1. TiAl3-type TlPd3 (I4/mmm): r2SCAN meta-GGA ΔHf -0.24 eV/atom
2. CrNa2F4 (P2_1/c): r2SCAN+U ΔHf -2.87 eV/atom
3. La3BaO3 (Pm): r2SCAN meta-GGA ΔHf -2.59 eV/atom
4. Mo2SiO6 (C2/m): r2SCAN meta-GGA ρ 6.14 g/cm^3, formation energy with respect to competing phases 164 meV atom⁻¹, cohesive energy (E_coh) 5.91 eV/atom, D(EF) 0.26 per eV per atom
5. SnZr6Si2 (Pnma): r2SCAN meta-GGA ρ 6.35 g/cm^3, formation energy with respect to competing phases 133 meV atom⁻¹, cohesive energy (E_coh) 5.81 eV/atom, D(EF) 0.78 per eV per atom
6. BiCdNa (Pnma), (112)-oriented surface: r2SCAN meta-GGA surface energy γ 0.35 J/m²
7. lithium aluminum nitride (Ia-3): diffusion Monte Carlo on cohesion (with LDA's fixed nodes) cohesive energy E_coh from diffusion quantum Monte Carlo 4.01 eV/atom
8. Cs2SnGeCl6 (R3m): HSEsol calculated minimum direct energy gap 2.37 eV, ρ 3.39 g/cm^3